Computed values

formula & system & functional & wavenumber of the lowest-lying optical phonon at the Brillouin zone centre (negative if imaginary) [1/cm] \\
\hline
CrSi2-type tantalum digermanide & at 20 GPa & DFT (r2SCAN) & 82.16 \\